Calculated properties

We ran r2SCAN on Cr1 Si1 V2 (Ama2) and found that its reflectance (λ = 450 nm) is 61 %, its reflectance (λ = 550 nm) is 61 %, its reflectance (λ = 633 nm) is 62 % and its reflectance (λ = 650 nm) is 62 %. We ran r2SCAN on Ca1 In8 Li4 (I4/mmm) and found that its nearest-neighbour bond length d(Li–In) is 2.88 Å and its nearest-neighbour bond length d(Ca–In) is 3.33 Å. We ran r2SCAN on P2 Sc6 Zn1 (P-62m) and found that its average Bader volume per Sc atom is 13.9 Å³, its average Bader volume per Zn atom is 32.3 Å³ and its average Bader volume per P atom is 30.6 Å³. When Ca3 Co2 O7 (Cc) is calculated with r2SCAN+U shifted to the HSE06 gap, the calculated excess of the optical onset over the energy gap is 0.05 eV, the absorption threshold for vertical transitions at α = 10 μm⁻¹ is 1.53 eV, the direct contribution to the absorption coefficient at 589 nm is 38 per μm and the η_max of an ideal 0.5 μm thick solar cell (direct transitions only) is 32.3 %. When Y4GaS2 (Cmcm) is calculated with r2SCAN, the enthalpy of formation is -1.55 eV atom⁻¹. When CsCeBr4 (Cmcm) is calculated with r2SCAN+U, the occupied Br 4p band center relative to the valence band maximum is -2.08 eV. We ran r2SCAN on YFeAl4 (Pmma) and found that its d ln μ/d ln V of the magnetic moment μ is 3.95 and its bulk modulus is 92.3 GPa. We ran r2SCAN+rVV10 on Ag3 Cl2 Te2 (C2/m) and found that its interband imaginary permittivity ε″ at 0.5 eV is 5.7, its interband imaginary permittivity ε″ at 0.75 eV is 2.2, its interband imaginary permittivity ε″ at 1 eV is 2.7, its interband imaginary permittivity ε″ at 1.25 eV is 4.5, its interband imaginary permittivity ε″ at 1.5 eV is 5.1 and its interband imaginary permittivity ε″ at 2 eV is 2.8. When C14H15Cl2NS (P-1) is calculated with r2SCAN+rVV10, the atomic volume is 10.3 Å³/atom. We ran r2SCAN on Co1 Ni2 Pt1 (I4/mmm) and found that its net magnetization is 0.97 μB/atom. We ran r2SCAN shifted to the HSE06 gap on O6 Pd1 Se2 Sr1 (C2/c) and found that its long-wavelength index of refraction is 1.91, its ion-clamped dielectric constant is 3.64, its refractive index at 589 nm is 1.95, its birefringence in the long-wavelength limit is 0.212, its birefringence (λ = 589 nm) is 0.239 and its V_d is 28. We ran r2SCAN on S2 Sc6 Se3 Sn1 (C2/m) and found that its atomic volume is 20.4 Å³/atom. We ran r2SCAN+U on K1 Np1 O4 Sr1 (I4mm) and found that its average Bader volume per K atom is 19.3 Å³, its average Bader volume per Sr atom is 19.2 Å³, its average Bader volume per Np atom is 14.8 Å³ and its average Bader volume per O atom is 17.1 Å³. We ran r2SCAN+rVV10 on Ag1 In1 Mg2 Se4 (Cm) and found that its number of electrons in occupied 4d states per Ag atom is 9.8, its occupied Ag 4d band center relative to the valence band maximum is -3.13 eV, its number of electrons in occupied 5s states per In atom is 1.0, its occupied In 5s band center relative to the valence band maximum is -6.58 eV, its number of electrons in occupied 5p states per In atom is 1.6 and its number of electrons in occupied 4p states per Se atom is 5.0. We ran r2SCAN on Gd1 La1 Si3 Zn6 (P-6) and found that its EFG tensor eigenvalue V_zz for La is -4.33 ×10²¹ V/m², its La quadrupolar asymmetry parameter η_Q is 0.00, its La quadrupolar coupling constant C_Q (absolute value) is 21.6 MHz, its highest pure quadrupole resonance frequency of lanthanum is 4.62 MHz, its EFG tensor eigenvalue V_zz for Gd is -3.50 ×10²¹ V/m² and its Gd quadrupolar asymmetry parameter η_Q is 0.00. We ran r2SCAN on kieserite-type ZnSeO4·H2O and found that its C46 is 5.3 GPa. We ran r2SCAN on Pd5 Pt6 V1 (Immm) and found that its nearest-neighbour bond length d(Pd–Pt) is 2.69 Å, its nearest-neighbour bond length d(V–Pt) is 2.69 Å and its minimum Pd–Pd interatomic distance is 2.73 Å. We ran r2SCAN on Fe1 Nb1 Si1 (P21/m) and found that its number of electrons in occupied 4d states per Nb atom is 4.5, its occupied Nb 4d band centre relative to E_F is -2.83 eV, its number of electrons in occupied 3d states per Fe atom is 6.8, its occupied Fe 3d band centre relative to E_F is -2.76 eV, its number of electrons in occupied 3p states per Si atom is 3.0 and its occupied Si 3p band centre relative to E_F is -4.02 eV. We ran r2SCAN on Au1 Cu2 Pt1 (P4/mmm) and found that its reflectance (λ = 450 nm) is 55 %, its reflectance (λ = 550 nm) is 61 %, its reflectance (λ = 633 nm) is 66 % and its reflectance (λ = 650 nm) is 66 %. When Ca1 Ni2 O8 P2 (R-3) is calculated with r2SCAN+U, the Ni quadrupolar coupling constant C_Q (absolute value) is 0.652 MHz, the highest pure quadrupole resonance frequency of nickel is 0.326 MHz, the EFG tensor eigenvalue V_zz for P is -3.44 ×10²¹ V/m² and the P quadrupolar asymmetry parameter η_Q is 0.00. When Co2 S6 Ta9 (P-62m) is calculated with r2SCAN, the bare conduction-electron plasma energy E_p is 1.17 eV, the smallest principal value of unscreened ħω_p is 0.95 eV, the first (lowest) plasmon energy is 21.44 eV, the solar absorptance α_s (opaque) is 52 %, the visible transmittance T_vis at a film thickness of 10 nm is 27 % and the hyperbolic bandwidth is 0.00 eV. We ran r2SCAN on neodymium oxysulphide (P-3m1) and found that its C11 is 192 GPa, its C12 is 86.6 GPa, its C13 is 74.9 GPa, its C33 is 182 GPa, its C44 is 70.6 GPa and its C14 is -0.1 GPa. We ran r2SCAN on Fe5 Ir1 Ti6 (Immm) and found that its C11 is 195 GPa, its C12 is 37.6 GPa, its C13 is 32.3 GPa, its C22 is 219 GPa, its C23 is 35.6 GPa and its C33 is 193 GPa. We ran r2SCAN+rVV10 on La4SnBiTe2 (P2/m) and found that its shear modulus is 30.4 GPa, its E is 76.8 GPa, its Poisson's ratio ν is 0.27, its density is 6.74 g/cm3, its bulk modulus is 54.5 GPa and its A^U is 1.9. When Cl4 Np1 S4 (C2/m) is calculated with r2SCAN+rVV10, the μ_0M is 0.14 T and the spin polarization at E_F is 65 %. We ran r2SCAN on Sc8Ru2In (Imm2) and found that its N_3d(E_F) of Sc in states/(eV·Sc atom) is 0.70, its N_4d(E_F) of Ru in states/(eV·Ru atom) is 0.24, its N_5s(E_F) of In in states/(eV·In atom) is 0.015 and its N_5p(E_F) of In in states/(eV·In atom) is 0.18. When Cu2 Mg4 Zn1 (R-3m) is calculated with r2SCAN, the number of electrons in occupied 3d states per Cu atom is 9.9, the occupied Cu 3d band centre relative to E_F is -3.32 eV, the number of electrons in occupied 3d states per Zn atom is 10 and the occupied Zn 3d band centre relative to E_F is -7.71 eV. We ran r2SCAN shifted to the HSE06 gap on LiSm2MnS5 (Cmc21) and found that its real part of the refractive index for E ∥ a at 589 nm is 2.74, its index of refraction for b-polarized light (589 nm) is 2.54 and its refractive index n_c at 589 nm is 2.53. When Ag4 Ca1 In4 (I4/m) is calculated with r2SCAN, the reflectance (λ = 450 nm) is 76 %, the reflectance (λ = 550 nm) is 76 %, the reflectance (λ = 633 nm) is 72 % and the reflectance (λ = 650 nm) is 72 %. When Cl2 Pb3 Te2 (C2/m) is calculated with r2SCAN shifted to the HSE06 gap with spin–orbit coupling, the long-wavelength index of refraction is 3.42, the ion-clamped dielectric constant is 11.7, the refractive index at 589 nm is 4.34, the birefringence in the long-wavelength limit is 1.101, the birefringence (λ = 589 nm) is 1.907 and the absorption threshold for vertical transitions at α = 1 μm⁻¹ is 0.87 eV. When Al1 Cu6 Zn5 (Cmmm) is calculated with r2SCAN, the ρλ figure of merit along the worst transport axis is 8.85 ×10⁻¹⁶ Ω m². We ran r2SCAN on Ga4 In1 La2 Pd3 (P-4m2) and found that its calculated band gap E_g is 0.00 eV.